DFT results

| crystal | case | functional | remark | result |
|---|---|---|---|---|
| reaction Ru(CH3)Cp(CO)2* → Ru(CH3)Cp(CO)* + CO* on Ru(0001) precovered with 10.1 O per nm² | 1.59 nm² cell | optB88-vdW//rev-vdW-DF2 | the same calculation in rev-vdW-DF2 missed its lab check on clean surfaces' barriers | intrinsic activation energy of the surface step, from the adsorbed reactant 0.18 eV; E_TS relative to the gas-phase reactant -1.02 eV; transition-state destabilisation relative to the clean surface, both energies referenced to the gas (positive = less stable) 1.55 eV |
| the reaction Rh(acac)(cod)* → Rh(cyclo[CCH2CH2CHCHCH2CH2CH])(acac)* + H* on Rh(211) precovered with 1.1 acac per nm² | 1.78 nm² cell, acac: acetylacetonate, cod: 1,5-cyclooctadiene | r2SCAN+rVV10//rev-vdW-DF2 | the same calculation in rev-vdW-DF2 missed its lab check on clean surfaces' barriers; the slab's lower magnetic state isn't used | intrinsic activation energy of the surface step, from the adsorbed reactant 0.31 eV; E_TS relative to the gas-phase reactant -3.89 eV |